First-principles data

crystal  space group  system  functional  mean isomer shift δ with respect to InSb [mm/s]
Sr2Rh4ZnSb3  P-4m2  121Sb Mössbauer spectrum  DFT (r2SCAN)  1.84
Sn$_{4}$Sb$_{3}$  R$\bar{3}$m, No. 166  121Sb nuclear gamma resonance (NGR) spectrum  r²SCAN+rVV10  -0.90
Ti$_{2}$Ta$_{4}$C$_{3}$Sb$_{3}$  C2/c, No. 15  121Sb nuclear gamma resonance (NGR) spectrum  DFT (r2SCAN)  0.76
Zn2Sn2Sb3As  C2  121Sb Mössbauer spectrum  r²SCAN+rVV10  0.04
ordered Ba$_{1.5}$Sr$_{1.5}$SbN  P6$_{3}$/mmc, No. 194  121Sb nuclear gamma resonance (NGR) spectrum  r²SCAN+rVV10  1.39
Sc$_{4}$TiSb$_{5}$  I4/mmm, No. 139  121Sb nuclear gamma resonance (NGR) spectrum  DFT (r2SCAN)  1.27
Rb$_{3}$SnSb$_{3}$  Cm, No. 8  121Sb nuclear gamma resonance (NGR) spectrum  r²SCAN+rVV10  -0.45
La$_{5}$BiSb$_{4}$  R$\bar{3}$m, No. 166  121Sb nuclear gamma resonance (NGR) spectrum  r²SCAN+rVV10  1.06
ordered LaIr$_{2}$Sb$_{1.5}$As$_{0.5}$  P$\bar{4}$m2, No. 115  121Sb nuclear gamma resonance (NGR) spectrum  DFT (r2SCAN)  2.44
Ge$_{5}$SbTe$_{7}$  Cm, No. 8  121Sb nuclear gamma resonance (NGR) spectrum  r²SCAN+rVV10  -5.26
Sr$_{2}$Rh$_{4}$Sb$_{3}$  Cmce, No. 64  121Sb nuclear gamma resonance (NGR) spectrum  DFT (r2SCAN)  1.45
FeCuSb$_{4}$  P2/m, No. 10  121Sb nuclear gamma resonance (NGR) spectrum  DFT (r2SCAN)  -1.15
CaPd$_{3}$Sb$_{2}$  C2/m, No. 12  121Sb nuclear gamma resonance (NGR) spectrum  DFT (r2SCAN)  0.71
ScTiCo$_{2}$Sb$_{2}$  Pmn2$_{1}$, No. 31  121Sb nuclear gamma resonance (NGR) spectrum  DFT (r2SCAN)  2.73
Sb$_{6}$O$_{13}$  P2$_{1}$/m, No. 11  121Sb nuclear gamma resonance (NGR) spectrum  DFT (r2SCAN)  2.49
Ba8Hf3Sb4O24  I4/mmm  121Sb Mössbauer spectrum  DFT (r2SCAN)  7.68
Ca$_{2}$Ni$_{3}$AgSb$_{4}$  P$\bar{4}$m2, No. 115  121Sb nuclear gamma resonance (NGR) spectrum  DFT (r2SCAN)  0.79
Hf$_{4}$Ti$_{2}$C$_{3}$Sb$_{3}$  C2/c, No. 15  121Sb nuclear gamma resonance (NGR) spectrum  DFT (r2SCAN)  0.33
Ti$_{2}$MnPdSb$_{2}$  R3m, No. 160  121Sb nuclear gamma resonance (NGR) spectrum  DFT (r2SCAN)  2.43
La$_{2}$RhPd$_{3}$Sb$_{4}$  P$\bar{4}$m2, No. 115  121Sb nuclear gamma resonance (NGR) spectrum  DFT (r2SCAN)  0.73
Sb$_{2}$Te$_{3}$  C2/m, No. 12  121Sb nuclear gamma resonance (NGR) spectrum  r²SCAN+rVV10  -5.16
AgSbOSe  P21  121Sb Mössbauer spectrum  DFT (r2SCAN)  -4.53
SrMgSb$_{2}$  I4/mmm, No. 139  121Sb nuclear gamma resonance (NGR) spectrum  r²SCAN+rVV10  -0.13
ordered Rb$_{1.5}$K$_{0.5}$CuSb  Pm, No. 6  121Sb nuclear gamma resonance (NGR) spectrum  r²SCAN+rVV10  1.36